Calculated properties

| Formula | Space group | Method | Remark | Result |
|---|---|---|---|---|
| Ca2RhGa | P2_1/m | r²SCAN | - | wavelength (dip in reflectance) 580 nm; reflectance (dip in reflectance) 49 % |
| cadmium tetrahydroborate (Cd(BH4)2) | P4_2nm | r²SCAN | - | electron density of states mass 0.43 m_e; effective density of conduction states at 300 K 7e+18 per cm³; distance to the next conduction band 1.30 eV; hole mass 1.7 m_e; hole density of states mass 3.2 m_e; effective density of valence states at 300 K 1.4e+20 per cm³ |
| Y2RuRh | P4/mmm | r²SCAN | - | wavelength (dip in reflectance) 420 nm; reflectance (dip in reflectance) 35 % |
| Ba3AlN3 | P2_1/c | HSE | - | calculated band gap 2.1 eV |
| YPt2Si2 | I4/mmm | r²SCAN | elastically unstable | density 10.4 g/cm³ |
| Mg3Ni4Ga2 | C2/m | r²SCAN | - | mean Bader charge (Mg) 1.56 e; mean Bader charge (Ni) -1.03 e; mean Bader charge (Ga) -0.28 e |
| BaCa2Y6O12 | P-6 | r²SCAN | - | field gradient Vzz (Ba) 27.4 ×10²¹ V/m²; field gradient's asymmetry (Ba) 0.00; quadrupole coupling size (Ba) 156 MHz; highest NQR line (Ba) 78.1 MHz |
| Rb(N2)(N3) | Pmmn | r²SCAN+rVV10 | - | field gradient Vzz (Rb) 6.32 ×10²¹ V/m²; field gradient's asymmetry (Rb) 0.06; quadrupole coupling size (Rb) 20.4 MHz; highest NQR line (Rb) 10.2 MHz |
| dhcp cobalt metal | P6_3/mmc | r²SCAN | - | interband ε2 (0.5 eV) 44; interband ε2 (0.75 eV) 52; interband ε2 (1 eV) 29; interband ε2 (1.25 eV) 32; interband ε2 (1.5 eV) 31; interband ε2 (2 eV) 29 |
| Y2RuCu | Fm-3m | r²SCAN | - | colour CIELAB (L*) 76; colour CIELAB (a*) 1; colour CIELAB (b*) 4; colour CIELAB (C*) 4 |
| Mg2TiPd3 | P4/mmm | r²SCAN | - | field gradient Vzz (Mg) -0.45 ×10²¹ V/m²; field gradient's asymmetry (Mg) 0.00; quadrupole coupling size (Mg) 2.14 MHz; highest NQR line (Mg) 0.643 MHz; field gradient Vzz (Ti) 0.31 ×10²¹ V/m²; field gradient's asymmetry (Ti) 0.00 |
| LaIrGe | I4_1md | r²SCAN | - | electrons per atom (filled shells, Ge 4s) 1.4; band centre from the Fermi level (filled shells, Ge 4s) -9.06 eV; electrons per atom (filled shells, Ge 4p) 2.8; band centre from the Fermi level (filled shells, Ge 4p) -3.10 eV |
| AgZn2AlO4 | I-42m | r²SCAN | - | shear modulus 33.2 GPa; Young's modulus 92.4 GPa; Poisson ratio 0.39; density 5.65 g/cm³; hydrostatic bulk modulus 137 GPa; universal anisotropy index 1.1 |
| ordered Cu3Ga0.5Al0.5 | Pmm2 | r²SCAN | - | quadrupole coupling size (Al) 0.383 MHz; highest NQR line (Al) 0.104 MHz |
| VPd4Pt3 | Immm | r²SCAN | - | resistivity times mean free path along worst axis 18.9 ×10⁻¹⁶ Ω m² |
| Cs2PuB2O7 | C2/c | r²SCAN+U | - | nearest neighbours (B–O) 1.35 Å; nearest neighbours (Pu–O) 1.80 Å; nearest neighbours (Cs–O) 3.00 Å |